Simulation summary

r2SCAN meta-GGA gives As4 Mo1 Ta4 (space group I4/m) a Drude plasma frequency of 2.71 eV, a r.m.s. Fermi speed of 4.15 ×10⁵ m/s, a ρλ of 30.2 ×10⁻¹⁶ Ω m², a minimum plasma frequency of 2.52 eV, a highest plasma frequency ω$_p$ in any direction of 2.80 eV and an electrical resistivity times electron mean free path (ρ·λ) for transport along the best axis of 28.7 ×10⁻¹⁶ Ω m².

r2SCAN meta-GGA predicts that Ti1 V5 (space group P-1) has a Drude plasma frequency of 3.83 eV, a r.m.s. Fermi speed of 2.77 ×10⁵ m/s, a ρλ of 10.0 ×10⁻¹⁶ Ω m², a minimum plasma frequency of 3.77 eV, a highest plasma frequency ω$_p$ in any direction of 3.95 eV and an electrical resistivity times electron mean free path (ρ·λ) for transport along the best axis of 9.21 ×10⁻¹⁶ Ω m².